Relaxed structures from a DFT study of interstitial N at the coincidence interface of tetragonal MoSi2(110) with β-Si3N4(0001)

They can include metastable forms and reference structures, such as a clean host or a free molecule. Learned potentials proposed many of the starting structures, and made any amorphous part.

A periodic cell (Mo18N33Si60), relaxed in r2SCAN with the first 23 atoms held:
111
Lattice="6.7653 3.9183 0 -6.7868 3.9183 0 -1.0811 -1.0037 25.6823" pbc="T T T"
Si 0.941 5.972 0.062
Si -1.413 4.756 0.24
Mo -3.772 3.502 0.374
Si 0.759 0.897 0.512
Mo 5.305 3.437 0.501
Si 3.086 4.744 0.546
Mo 0.748 3.453 0.586
N -0.237 2.461 22.421
N 4.633 2.502 22.407
N -4.623 2.764 22.398
Si 1.504 2.248 22.485
Si 3.913 4.116 22.478
Si 1.093 5.274 22.542
N 2.167 3.876 22.606
N -2.298 1.153 23.783
N 2.047 1.276 23.806
Si -4.085 3.576 23.821
Si -1.153 2.476 23.9
N -2.33 3.887 23.904
Si -1.728 5.633 23.895
N 0.05 5.395 23.954
Si -2.576 1.001 25.525
Si 1.743 1.267 25.553
Si -2.613 4.077 2.543
Si -0.353 0.151 2.63
Si -4.855 2.783 2.618
Si 4.176 2.751 2.631
Mo -2.598 1.48 2.701
Mo 1.925 1.455 2.697
Si -0.356 2.76 2.68
Si 1.923 4.071 2.678
Mo -0.347 5.384 2.665
Si 0.827 0.792 4.87
Si -1.45 2.092 4.908
Si 3.07 2.091 4.89
Mo -3.701 3.402 4.893
Mo 0.807 3.398 4.91
Mo 5.327 3.397 4.899
Si -1.441 4.706 4.854
Si 3.077 4.713 4.872
Si 0.795 6.003 4.868
Si -0.295 0.103 7.146
Mo -2.549 1.413 7.118
Mo 1.967 1.43 7.123
Si -4.806 2.728 7.111
Si 4.232 2.725 7.121
Si -2.564 4.027 7.137
Si 1.97 4.037 7.143
Mo -0.29 5.331 7.114
Si -0.292 2.726 7.155
Mo 5.389 3.344 9.326
Mo -3.655 3.373 9.316
Si 0.863 0.716 9.37
Si -1.415 2.036 9.388
Si 3.158 2.057 9.384
Mo 0.836 3.334 9.362
Si -1.427 4.669 9.369
Si 3.113 4.652 9.412
Si 0.873 5.988 9.373
Si -0.227 0.001 11.535
Mo -2.56 1.352 11.543
Mo 1.985 1.437 11.51
N 0.679 3.264 11.485
Mo -0.158 5.263 11.507
Si -2.552 3.969 11.556
Si 2.262 3.945 12.014
Si 4.476 2.459 12.202
Si -4.669 2.932 12.234
Si -0.615 2.391 12.373
Si 1.526 2.203 13.945
N 2.071 3.958 13.851
Si 3.905 4.333 13.922
Si 0.843 5.35 13.92
N -0.215 2.499 14.026
N 4.481 2.676 13.974
N -4.849 2.793 13.986
N -2.436 3.938 15.159
Si -1.339 2.563 15.33
Si -4.183 3.684 15.288
Si -1.789 5.582 15.28
N -2.395 1.16 15.399
N 1.947 1.394 15.394
N -0.046 5.333 15.391
N -4.686 2.858 16.745
N 2.104 3.925 16.708
Si 1.406 2.298 16.773
N -0.353 2.496 16.769
N 4.581 2.507 16.757
Si 3.866 4.127 16.768
Si 1.039 5.344 16.761
N -2.401 3.91 18.146
N -2.373 1.038 18.2
N 1.894 1.415 18.189
Si -1.348 2.483 18.189
Si -4.164 3.717 18.162
N 0.076 5.351 18.208
Si -1.687 5.534 18.166
Si 1.426 2.275 19.623
N -0.336 2.456 19.606
N 4.639 2.471 19.607
N -4.655 2.851 19.59
N 2.14 3.895 19.638
Si 3.903 4.085 19.622
Si 1.088 5.322 19.634
N -2.345 1.029 21.032
N 1.947 1.391 21.029
Si -1.307 2.46 21.046
Si -4.123 3.69 21.012
Si -1.65 5.51 21.028
N -2.363 3.887 21.073
N 0.107 5.317 21.078

A periodic cell (Mo18N32Si60), relaxed in r2SCAN with the first 23 atoms held:
110
Lattice="6.7653 3.9183 0 -6.7868 3.9183 0 -1.0811 -1.0037 25.6823" pbc="T T T"
Si 0.941 5.972 0.062
Si -1.413 4.756 0.24
Mo -3.772 3.502 0.374
Si 0.759 0.897 0.512
Mo 5.305 3.437 0.501
Si 3.086 4.744 0.546
Mo 0.748 3.453 0.586
N -0.237 2.461 22.421
N 4.633 2.502 22.407
N -4.623 2.764 22.398
Si 1.504 2.248 22.485
Si 3.913 4.116 22.478
Si 1.093 5.274 22.542
N 2.167 3.876 22.606
N -2.298 1.153 23.783
N 2.047 1.276 23.806
Si -4.085 3.576 23.821
Si -1.153 2.476 23.9
N -2.33 3.887 23.904
Si -1.728 5.633 23.895
N 0.05 5.395 23.954
Si -2.576 1.001 25.525
Si 1.743 1.267 25.553
Si -2.643 4.101 2.57
Si -0.384 0.178 2.653
Mo -2.633 1.503 2.74
Mo 1.891 1.479 2.732
Si -4.885 2.808 2.651
Si -0.385 2.793 2.704
Si 4.15 2.782 2.661
Si 1.89 4.1 2.703
Mo -0.377 5.406 2.715
Si 0.773 0.839 4.916
Si 3.02 2.141 4.941
Si -1.495 4.761 4.913
Si 3.022 4.765 4.93
Si 0.741 6.055 4.93
Si -1.503 2.145 4.962
Mo 0.756 3.448 4.97
Mo 5.274 3.449 4.956
Mo -3.755 3.452 4.953
Si -0.373 0.173 7.22
Mo -2.621 1.487 7.2
Mo 1.898 1.492 7.183
Si -4.883 2.798 7.197
Si -0.358 2.801 7.215
Si 4.16 2.807 7.195
Si -2.636 4.097 7.217
Si 1.878 4.103 7.238
Mo -0.374 5.415 7.192
Si 0.764 0.833 9.424
Si 3.031 2.156 9.421
Mo -3.755 3.451 9.422
Mo 0.753 3.463 9.424
Si -1.505 2.144 9.506
Mo 5.272 3.45 9.456
Si -1.462 4.76 9.485
Si 3.008 4.772 9.522
Si 0.749 6.05 9.558
Mo 1.893 1.489 11.519
Si -0.413 0.335 11.606
Si -2.61 4.072 11.59
Mo -2.686 1.483 11.676
Si 1.903 3.974 11.805
Mo -0.356 5.45 11.762
Si 4.135 2.615 11.92
Si -5.091 3.096 12.205
Si -0.469 2.789 12.258
N 4.736 2.563 13.731
N -4.584 2.673 13.85
Si 1.532 2.172 13.855
N 2.204 3.872 13.888
Si 4.02 4.195 13.862
Si 1.06 5.216 13.902
N -0.179 2.512 13.983
N -2.338 3.896 15.13
Si -4.073 3.656 15.23
Si -1.653 5.521 15.172
N -2.289 1.059 15.333
N 1.987 1.333 15.312
Si -1.267 2.498 15.284
N 0.091 5.329 15.325
Si 1.465 2.242 16.719
N -0.294 2.447 16.736
N -4.592 2.817 16.689
N 2.175 3.871 16.687
Si 3.939 4.069 16.72
Si 1.126 5.304 16.734
N -2.124 6.369 16.658
Si -4.106 3.683 18.13
N -2.345 3.875 18.115
Si -1.634 5.5 18.113
N -2.322 0.995 18.157
N 1.943 1.378 18.157
Si -1.296 2.443 18.155
N 0.133 5.33 18.166
Si 1.459 2.249 19.597
N -0.305 2.429 19.587
N 4.673 2.446 19.56
N -4.618 2.831 19.567
N 2.17 3.873 19.617
Si 3.935 4.063 19.593
Si 1.119 5.303 19.617
N -2.33 1.012 21.015
N 1.96 1.382 21.022
Si -1.289 2.447 21.029
Si -4.109 3.679 21.002
Si -1.638 5.505 21.013
N -2.347 3.877 21.057
N 0.123 5.312 21.06

A slab (Mo18N33Si60), relaxed in r2SCAN with the first 23 atoms held:
111
Lattice="6.7653 3.9183 0 -6.7868 3.9183 0 0 0 36.77" pbc="T T F"
N -0.237 2.461 15.292
N -4.623 2.764 15.269
Si 3.913 4.116 15.349
N -2.154 6.42 15.278
Si 1.504 2.248 15.356
Si 1.093 5.274 15.412
N 2.167 3.876 15.477
N 2.047 1.276 16.677
Si -4.085 3.576 16.692
N 4.467 5.071 16.654
Si -1.153 2.476 16.771
N -2.33 3.887 16.775
N 0.05 5.395 16.824
Si -1.728 5.633 16.766
Si 1.743 1.267 18.424
Si 4.189 4.919 18.395
Si -0.14 4.968 18.615
Si -2.494 3.752 18.793
Mo 1.912 6.416 18.927
Mo -0.333 2.449 19.139
Si 2.005 3.74 19.099
Si 6.443 3.812 19.066
Mo -2.563 6.351 19.054
N 2.17 3.866 6.498
N -0.301 2.463 6.699
N -4.592 2.794 6.7
N -2.16 6.348 6.704
Si 1.283 2.416 6.936
Si 3.868 3.821 6.936
Si 1.354 5.357 6.942
Si -1.312 2.446 8.046
Si -4.104 3.682 8.045
Si -1.638 5.479 8.048
N 1.977 1.416 8.138
N -2.352 3.868 8.073
N 4.381 4.925 8.138
N 0.143 5.255 8.146
N 2.169 3.866 9.544
Si 1.424 2.24 9.604
N -0.336 2.396 9.563
N -4.634 2.862 9.564
Si 3.951 4.033 9.604
Si 1.13 5.324 9.615
N -2.08 6.352 9.566
N 1.94 1.386 11.025
Si -1.308 2.441 11.002
Si -4.11 3.687 10.998
N -2.352 3.87 11.017
N 4.431 4.91 11.022
N 0.136 5.306 11.041
Si -1.631 5.486 11.004
N -0.31 2.424 12.444
N -4.625 2.834 12.44
N -2.109 6.363 12.444
Si 1.453 2.251 12.467
N 2.172 3.87 12.489
Si 3.937 4.058 12.466
Si 1.123 5.301 12.49
N 1.958 1.383 13.893
Si -1.289 2.448 13.892
Si -4.109 3.679 13.872
N -2.347 3.876 13.938
N 4.435 4.931 13.885
N 0.124 5.307 13.933
Si -1.637 5.502 13.889
Si -3.727 3.094 21.124
Si 5.297 3.089 21.207
Si -3.717 5.695 21.21
Si 0.799 5.722 21.202
Mo 0.808 0.473 21.288
Si -1.466 1.788 21.255
Si 0.806 3.095 21.255
Mo -1.46 4.4 21.272
Mo 3.049 4.417 21.294
Si 1.935 1.135 23.494
Mo -0.325 2.44 23.527
Mo 4.19 2.444 23.518
Si -2.576 3.757 23.456
Si 1.944 3.759 23.474
Si 6.459 3.753 23.465
Si -0.344 5.049 23.479
Si 4.179 5.054 23.51
Mo 1.926 6.366 23.513
Si -3.716 3.094 25.747
Si 0.804 5.712 25.749
Mo 0.812 0.485 25.758
Si -1.445 1.796 25.762
Si 3.079 1.797 25.752
Si 0.801 3.098 25.76
Si 5.315 3.09 25.751
Mo -1.456 4.403 25.764
Mo 3.059 4.404 25.769
Si 1.919 1.125 28.006
Mo -0.319 2.437 28.004
Mo 4.195 2.444 28.02
Si -2.57 3.754 28.048
Si 6.471 3.762 28.008
Si -0.342 5.044 28.047
Si 4.171 5.052 28.05
Mo 1.921 6.369 28.001
Si 1.944 3.762 28.052
Mo 0.812 0.484 30.203
Mo -1.474 4.427 30.213
Mo 3.074 4.379 30.214
Si -1.422 1.823 30.281
Si 3.012 1.76 30.275
Si -3.743 3.064 30.28
Si 0.761 3.087 30.281
Si 5.376 3.129 30.275
Si 0.839 5.719 30.277
N 4.194 2.443 31.39

A slab (Mo18N33Si60), relaxed in r2SCAN with the first 23 atoms held:
111
Lattice="6.7653 3.9183 0 -6.7868 3.9183 0 0 0 36.77" pbc="T T F"
N -0.237 2.461 15.292
N -4.623 2.764 15.269
Si 3.913 4.116 15.349
N -2.154 6.42 15.278
Si 1.504 2.248 15.356
Si 1.093 5.274 15.412
N 2.167 3.876 15.477
N 2.047 1.276 16.677
Si -4.085 3.576 16.692
N 4.467 5.071 16.654
Si -1.153 2.476 16.771
N -2.33 3.887 16.775
N 0.05 5.395 16.824
Si -1.728 5.633 16.766
Si 1.743 1.267 18.424
Si 4.189 4.919 18.395
Si -0.14 4.968 18.615
Si -2.494 3.752 18.793
Mo 1.912 6.416 18.927
Mo -0.333 2.449 19.139
Si 2.005 3.74 19.099
Si 6.443 3.812 19.066
Mo -2.563 6.351 19.054
N 2.17 3.866 6.498
N -0.301 2.463 6.699
N -4.592 2.794 6.7
N -2.16 6.348 6.703
Si 1.283 2.416 6.936
Si 3.869 3.821 6.936
Si 1.354 5.357 6.942
Si -1.312 2.446 8.046
Si -4.104 3.682 8.044
Si -1.638 5.479 8.048
N 1.977 1.416 8.137
N -2.352 3.869 8.073
N 4.381 4.925 8.137
N 0.143 5.255 8.146
N 2.169 3.866 9.544
Si 1.424 2.24 9.604
N -0.336 2.396 9.563
N -4.634 2.862 9.564
Si 3.951 4.034 9.604
Si 1.13 5.324 9.615
N -2.08 6.352 9.566
N 1.94 1.386 11.025
Si -1.308 2.441 11.002
Si -4.11 3.687 10.998
N -2.352 3.87 11.017
N 4.431 4.91 11.022
N 0.136 5.306 11.041
Si -1.631 5.486 11.004
N -0.31 2.424 12.444
N -4.625 2.833 12.44
N -2.109 6.363 12.444
Si 1.453 2.251 12.467
N 2.172 3.87 12.489
Si 3.936 4.058 12.466
Si 1.123 5.301 12.49
N 1.958 1.383 13.893
Si -1.289 2.448 13.892
Si -4.109 3.679 13.872
N -2.347 3.876 13.938
N 4.435 4.931 13.885
N 0.124 5.307 13.933
Si -1.637 5.502 13.889
Si -3.727 3.095 21.124
Si 5.298 3.089 21.208
Si -3.717 5.695 21.211
Si 0.799 5.722 21.202
Mo 0.808 0.473 21.29
Si -1.465 1.788 21.254
Si 0.806 3.095 21.254
Mo -1.46 4.401 21.272
Mo 3.049 4.417 21.293
Si 1.934 1.135 23.498
Mo -0.325 2.441 23.525
Mo 4.189 2.446 23.521
Si -2.576 3.757 23.457
Si 1.942 3.759 23.471
Si 6.46 3.754 23.47
Si -0.344 5.05 23.479
Si 4.18 5.055 23.507
Mo 1.927 6.364 23.514
Si -3.718 3.097 25.748
Si 0.802 5.715 25.75
Mo 0.812 0.485 25.768
Si -1.44 1.799 25.757
Si 3.074 1.793 25.757
Si 0.797 3.095 25.756
Si 5.32 3.092 25.756
Mo -1.457 4.406 25.765
Mo 3.06 4.403 25.761
Si 1.928 1.126 28.049
Mo -0.323 2.445 28.021
Mo 4.191 2.451 28.004
Si -2.574 3.762 28.049
Si 1.954 3.763 28.01
Si 4.167 5.045 28.008
Si -0.346 5.052 28.047
Mo 1.93 6.356 28.002
Si 6.466 3.755 28.051
Mo 0.797 0.508 30.214
Mo -1.443 4.379 30.213
Mo 3.06 4.403 30.204
Si -1.505 1.759 30.276
Si -3.755 3.087 30.279
Si 0.859 3.128 30.277
Si -3.678 5.718 30.279
Si 0.827 5.742 30.278
Si -1.494 6.983 30.281
N -0.324 2.446 31.392

A slab (Mo18N33Si60), relaxed in r2SCAN with the first 23 atoms held:
111
Lattice="6.7653 3.9183 0 -6.7868 3.9183 0 0 0 36.77" pbc="T T F"
N -0.237 2.461 15.292
N -4.623 2.764 15.269
Si 3.913 4.116 15.349
N -2.154 6.42 15.278
Si 1.504 2.248 15.356
Si 1.093 5.274 15.412
N 2.167 3.876 15.477
N 2.047 1.276 16.677
Si -4.085 3.576 16.692
N 4.467 5.071 16.654
Si -1.153 2.476 16.771
N -2.33 3.887 16.775
N 0.05 5.395 16.824
Si -1.728 5.633 16.766
Si 1.743 1.267 18.424
Si 4.189 4.919 18.395
Si -0.14 4.968 18.615
Si -2.494 3.752 18.793
Mo 1.912 6.416 18.927
Mo -0.333 2.449 19.139
Si 2.005 3.74 19.099
Si 6.443 3.812 19.066
Mo -2.563 6.351 19.054
N 0.152 1.651 5.79
N 2.194 3.87 6.483
N -4.573 2.767 6.714
N -2.205 6.325 6.712
Si 1.473 2.284 6.755
N -0.241 2.472 6.829
Si 3.88 3.836 6.91
Si 1.367 5.333 6.951
N 1.974 1.389 8.136
Si -1.382 2.461 8.144
Si -4.126 3.67 8.057
N -2.368 3.872 8.076
N 4.407 4.914 8.131
N 0.134 5.232 8.137
Si -1.644 5.482 8.059
N 2.175 3.865 9.522
Si 1.429 2.238 9.571
N -0.34 2.411 9.564
N -4.639 2.851 9.567
Si 3.95 4.021 9.609
Si 1.127 5.312 9.616
N -2.077 6.348 9.566
N 1.931 1.39 11.006
Si -1.31 2.442 11.021
Si -4.121 3.689 11.002
N -2.357 3.867 11.007
N 4.435 4.906 11.015
N 0.134 5.297 11.036
Si -1.631 5.481 11.012
N -0.309 2.425 12.445
N -4.63 2.835 12.438
N -2.109 6.362 12.441
Si 1.455 2.25 12.462
N 2.173 3.87 12.474
Si 3.936 4.056 12.469
Si 1.123 5.3 12.493
N 1.959 1.384 13.883
Si -1.289 2.449 13.902
Si -4.112 3.678 13.878
N -2.348 3.876 13.927
N 4.435 4.932 13.878
N 0.123 5.305 13.926
Si -1.638 5.502 13.897
Si -3.728 3.094 21.124
Si 3.069 1.777 21.21
Si 5.296 3.09 21.207
Si 0.798 5.723 21.202
Mo 0.807 0.474 21.29
Si -1.467 1.789 21.254
Si 0.805 3.096 21.255
Mo -1.462 4.401 21.275
Mo 3.047 4.417 21.296
Si 1.934 1.135 23.497
Mo -0.326 2.441 23.529
Mo 4.189 2.445 23.522
Si -2.578 3.757 23.455
Si 1.942 3.76 23.473
Si 6.458 3.754 23.468
Si -0.344 5.05 23.478
Si 4.179 5.055 23.51
Mo 1.926 6.366 23.515
Si -3.718 3.095 25.745
Si 0.804 5.715 25.747
Mo 0.812 0.486 25.767
Si -1.444 1.796 25.76
Si 3.074 1.795 25.755
Si 0.8 3.096 25.758
Si 5.318 3.093 25.753
Mo -1.457 4.404 25.764
Mo 3.06 4.403 25.769
Si 1.924 1.129 28.037
Mo -0.323 2.445 28.01
Mo 4.195 2.444 28.009
Si -2.569 3.76 28.038
Si 1.948 3.76 28.042
Si 6.466 3.76 28.04
Si -0.346 5.047 28.035
Si 4.172 5.048 28.039
Mo 1.925 6.363 28.006
Mo 0.812 0.485 30.199
Mo -1.458 4.404 30.199
Mo 3.06 4.404 30.2
Si -1.428 1.812 30.274
Si 3.09 1.811 30.273
Si -3.735 3.077 30.273
Si 0.782 3.077 30.276
Si 5.299 3.077 30.274
Si 0.82 5.73 30.27

A slab (Mo18N33Si60), relaxed in r2SCAN with the first 23 atoms held:
111
Lattice="6.7653 3.9183 0 -6.7868 3.9183 0 0 0 36.77" pbc="T T F"
N -0.237 2.461 15.292
N -4.623 2.764 15.269
Si 3.913 4.116 15.349
N -2.154 6.42 15.278
Si 1.504 2.248 15.356
Si 1.093 5.274 15.412
N 2.167 3.876 15.477
N 2.047 1.276 16.677
Si -4.085 3.576 16.692
N 4.467 5.071 16.654
Si -1.153 2.476 16.771
N -2.33 3.887 16.775
N 0.05 5.395 16.824
Si -1.728 5.633 16.766
Si 1.743 1.267 18.424
Si 4.189 4.919 18.395
Si -0.14 4.968 18.615
Si -2.494 3.752 18.793
Mo 1.912 6.416 18.927
Mo -0.333 2.449 19.139
Si 2.005 3.74 19.099
Si 6.443 3.812 19.066
Mo -2.563 6.351 19.054
N 1.247 6.716 5.791
N 2.166 3.843 6.483
N -0.294 2.516 6.71
N -2.189 6.347 6.717
N -4.609 2.739 6.829
Si 1.148 5.257 6.762
Si 1.294 2.401 6.911
Si 3.846 3.824 6.945
N 1.958 1.401 8.132
Si -1.303 2.451 8.057
Si -4.053 3.736 8.143
N -2.339 3.881 8.075
N 4.37 4.945 8.128
N 0.124 5.272 8.144
Si -1.634 5.505 8.06
N 2.167 3.864 9.522
Si 1.417 2.249 9.61
N -0.338 2.396 9.565
N -4.615 2.859 9.564
Si 3.945 4.043 9.605
Si 1.129 5.322 9.582
N -2.085 6.363 9.569
N 1.937 1.385 11.018
Si -1.31 2.444 11.011
Si -4.107 3.689 11.017
N -2.349 3.878 11.006
N 4.425 4.917 11.018
N 0.145 5.314 11.021
Si -1.622 5.495 11.008
N -0.31 2.426 12.442
N -4.624 2.833 12.44
N -2.104 6.367 12.441
Si 1.453 2.252 12.471
N 2.173 3.87 12.474
Si 3.937 4.059 12.468
Si 1.123 5.3 12.485
N 1.959 1.383 13.886
Si -1.288 2.45 13.9
Si -4.109 3.678 13.882
N -2.347 3.878 13.927
N 4.435 4.933 13.879
N 0.125 5.306 13.922
Si -1.636 5.505 13.895
Si -3.728 3.094 21.124
Si 3.069 1.777 21.21
Si 5.296 3.09 21.207
Si 0.798 5.723 21.202
Mo 0.807 0.474 21.29
Si -1.467 1.789 21.254
Si 0.805 3.096 21.255
Mo -1.462 4.401 21.275
Mo 3.047 4.417 21.296
Si 1.934 1.135 23.497
Mo -0.327 2.441 23.529
Mo 4.189 2.445 23.522
Si -2.578 3.757 23.455
Si 1.942 3.76 23.473
Si 6.458 3.754 23.468
Si -0.344 5.05 23.478
Si 4.178 5.055 23.51
Mo 1.925 6.366 23.515
Si -3.719 3.096 25.745
Si 0.803 5.715 25.747
Mo 0.811 0.486 25.767
Si -1.444 1.796 25.76
Si 3.074 1.796 25.755
Si 0.8 3.096 25.758
Si 5.318 3.093 25.753
Mo -1.457 4.405 25.764
Mo 3.059 4.404 25.769
Si 1.924 1.129 28.037
Mo -0.323 2.445 28.01
Mo 4.195 2.444 28.009
Si -2.57 3.76 28.038
Si 1.948 3.761 28.042
Si 6.465 3.76 28.04
Si -0.346 5.048 28.035
Si 4.171 5.048 28.039
Mo 1.925 6.363 28.006
Mo 0.812 0.485 30.199
Mo -1.458 4.404 30.199
Mo 3.059 4.404 30.2
Si -1.428 1.812 30.274
Si 3.089 1.811 30.273
Si -3.736 3.077 30.273
Si 0.781 3.077 30.276
Si 5.299 3.077 30.274
Si 0.82 5.73 30.27
